Calculated properties

| formula | space group | system | theory | remark | conduction-band effective mass [m₀] |
|---|---|---|---|---|---|
| monoclinic Cs2SrSn2Se4 | C2/m | - | r²SCAN+D3(BJ)-ATM | - | 0.36 |
| rhombohedral CaZn2TeO6 | R3 | - | PBEsol+D3(BJ) | - | 0.30 |
| monoclinic GaAl3As2Sb2 | Pm | - | r²SCAN | - | 0.18 |
| monoclinic Zn2ZrTi2SnO10 | Cm | - | r²SCAN | doubtful | 4.12 |
| trigonal AlSiO3 | P-31m | - | HSE06 | - | 1.13 |
| monoclinic BaSbO3 | C2/m | - | PBEsol | doubtful | 0.27 |
| cubic LiBa4Bi3O12 | Im-3m | - | PBEsol | - | 0.26 |
| orthorhombic SrYAgSTe2 | Cmcm | - | r²SCAN | - | 0.51 |
| ScCuOS | R-3m | - | PBEsol | - | 1.31 |
| monoclinic ZrSn4S10 | C2/m | - | LDA | doubtful | 1.33 |
| rhombohedral CaGa2SnO6 | R-3 | - | PBEsol | - | 0.35 |
| orthorhombic CsRb3Ca2H8 | Amm2 | - | HSE06 | - | 0.76 |
| hexagonal NiO2 | P63mc | - | HSE06+D3 | - | 0.85 |
| orthorhombic GaInSe3 | Cmc21 | - | TM | - | 0.15 |
| trigonal Pb2SnSeTe2 | P3m1 | - | optB86b-vdW | - | 0.12 |
| monoclinic MgZnPb4Sn4Te10 | Pm | - | PBEsol | doubtful: the gap is so narrow that the bands may be inverted | 0.12 |
| tetragonal Mg2SnSiAs4 | I-4 | - | r²SCAN | - | 0.14 |
| HgTeSe2 | C2/m | - | TPSS | doubtful | 0.24 |
| monoclinic Cd3ZnSe3Te | Cm | - | r²SCAN+rVV10 | - | 0.10 |
| rhombohedral Cs2RbAg3As2 | R-3m | - | r²SCAN | - | 0.46 |
| tetragonal CaTiO3 | I4/mcm | - | r²SCAN | doubtful | 0.88 |
| trigonal K2SiH6 | P-3m1 | - | PBEsol | - | 0.43 |
| Ba2CaAlGaP4 | Cm | - | PBEsol | doubtful: the gap is so narrow that the bands may be inverted | 0.27 |
| rhombohedral KCd2Zn2As3 | R-3m | - | r²SCAN | doubtful: the gap is so narrow that the bands may be inverted | 0.04 |
| monoclinic MgPb6S7 | C2/m | - | LAK | - | 0.25 |
| CaHgI2 | R-3m | - | WC | doubtful: it relaxed to a cell whose proportions differ from the given one's by over 8% | 0.72 |
| Sc2S2BrI | Pmm2 | sheet, 1 layer | LDA | doubtful | 0.70 |
| tetragonal K2CdSiTe4 | I-42m | - | LDA | - | 0.35 |
| orthorhombic Bi2Te3 | Pnma | freestanding sheet, layer number N = 1 | r²SCAN+rVV10 | doubtful | 0.12 |
| rhombohedral AcGaF6 | R-3m | - | r²SCAN+D4 | - | 0.48 |
| monoclinic Hf2PtSe4Te2 | Cm | - | optB88-vdW | doubtful: the gap is so narrow that the bands may be inverted | 1.38 |
| InTiF5 | Imm2 | - | PBEsol | doubtful | 3.07 |